Simulation summary

Task: estimate the WC result for HZO (HfZrO4) (Pc, No. 7) (remark: doubtful: it includes the strain energy of another functional's geometry).
Answer: ΔE_mix vs. P21/c HfO2 and P21/c ZrO2 0.237 meV per atom